Compound	Symmetry	System	Method	Remark	Result	measured
GdBi₂O₄Cl	P4/mmm	(001) in-plane biaxial strain of -3%	DFT-PBEsol	-	strain component in the direction normal to (001) 2.347 %	-
CdMgSTe	I-4m2	at a pressure of 2 GPa	DFT-r2SCAN	-	a 5.672 Å; unit-cell parameter c 11.27 Å; ρ 5.428 g/cm3; mean NN distance 2.645 Å; smallest first-neighbour distance of cadmium 2.620 Å; longest center-to-vertex distance in the Cd coordination polyhedron 3.016 Å	-
Ba₄PBiS	I4mm	-	DFT-r2SCAN	-	electron effective mass 0.33 mₑ	-
HgB2GeO6	R-3	-0.75% biaxial strain in the (11-20) plane	DFT-HSE06	-	calculated energy band gap 3.95 eV	-
Rb₂SiH₅F	I4mm	-	DFT (LDA)	-	E_f -0.83 eV atom⁻¹	-
HfMoSi	P-62m	-	DFT-PBEsol	-	E_f -0.68 eV atom⁻¹	-
NaUSe₄	R-3m	-	DFT-PBEsol	without LO-TO splitting	highest phonon wavenumber at q = 0 (without LO–TO splitting) 219 1/cm	-
AuSb₃O₆	P2/m	-	DFT-HSE06	-	calculated energy band gap 1.19 eV	-
Mg₃LaZr₂	P4/mmm	-	DFT-PBEsol	-	cell volume per atom 23.6 A^3/atom	-
SiSe₂	P-3m1	-	rev-vdW-DF2	-	ρ 4.758 g/cm3; mean NN distance 2.485 Å; a 3.503 Å; unit-cell parameter c 6.110 Å; d_min(Si–any atom) 2.485 Å	SiSe2 (phase not stated): density = 3.665 g/cm³
TiTaRe3	Fmm2	-2.4% biaxial strain in the (001) plane	DFT-PBEsol	-	density of states within about 0.2 eV of the Fermi energy 0.605 states/eV per atom; ΔE vs. the undeformed cell 27.94 meV per atom; half-trace of the in-plane stress tensor (compression negative) -12.81 GPa	-
CsIF	I4/mmm	-	PBE0	-	calculated min. direct gap 3.726 eV	-
ZrIr	Pmma	-	DFT (LDA)	-	density of states within about 0.4 eV of the Fermi energy 0.710 states/eV per atom	-
CsNbCl3	P63/mmc	-	HLE17	doubtful: a missing or small moment may come from starting with too little spin, or none	density of states within about 0.2 eV of the Fermi energy 0.420 states/eV per atom	-
BiNO₂F₆	Cmmm	-	rev-vdW-DF2	-	electron effective mass 0.90 mₑ	-
C₃H₉ClSi	P2₁/m	-	r2SCANh	-	calculated energy band gap 7.13 eV	-